Simulation summary

## tetragonal Hg$_2$Cd$_2$ZnTe$_5$ (space group I-4m2, #119), interstitial manganese atom (Mn$_\text{i}$)
r2SCAN+rVV10 results
change in the cell's net magnetic moment due to a single manganese interstitial: 4.88 μ_B